1. GeSbTe3 (P21/m): r2SCAN+rVV10 shortest Te nearest-neighbour distance 2.759 Å, longest center-to-vertex distance in the Te coordination polyhedron 3.130 Å
2. WSeTe (C2/m): r2SCAN+D3(BJ) shortest Te nearest-neighbour distance 2.822 Å, longest center-to-vertex distance in the Te coordination polyhedron 2.832 Å